DFT results

| formula | system | method | remark | EB(W 4f7/2) (EF = 0, calibrated to one experimental line) [eV] | W 4f7/2 relative binding energy (substrate line set to zero) [eV] |
|---|---|---|---|---|---|
| bare W(110) surface | surface W atom (bonded to 10 W, and to B of the adsorbate; level with the adsorbate-free surface's top heavy atom) beside the adsorbed product of the step BCl3 → BCl2* + Cl*, coverage 0.88 per nm² | PBEsol ΔSCF on r2SCAN+rVV10 geometries | its lab check passed, but had no case like this; the product may have lower forms | 30.96 | -0.43 |